crystal & space group & system & method & remark & result \\
\hline
tetragonal In$_5$N$_2$P$_2$Sb(100) & I-4m2 & 3.9 Å thick layer & HISS & doubtful: the gap is so narrow that the bands may be crossed or inverted & theoretical smallest direct gap 0.051 eV \\
monoclinic Al$_4$GaP$_2$Sb$_3$ & Cm & - & HSE03 & - & theoretical smallest direct gap 1.502 eV; hole mass (harmonic mean over directions) 0.231 m_e \\
tetragonal Al$_2$SiS(110) & I-42d & 11.7 Å thick layer & HISS & - & theoretical smallest direct gap 1.473 eV \\
monoclinic Ga3TeSeS & Cm, monoclinic & - & rVV10 & - & theoretical smallest direct gap 0.368 eV \\